DFT results

Within HSE06, Mg3La4Ge in P4/mmm (+0.5% biaxial strain in the (110) plane) is found to have a calculated E_g of 0.00 eV.
BaMgAl₃ in I4̄m2, tetragonal was studied in HSE06, where its calculated E_g equals 0.00 eV.
Pd₄Co₅ in I4/mmm, tetragonal was studied in PBEsol, where its calculated E_g equals 0.00 eV.
Ti₂TaSe₂Te₄ in P3m1, trigonal was studied in LDA, where its calculated E_g equals 0.00 eV.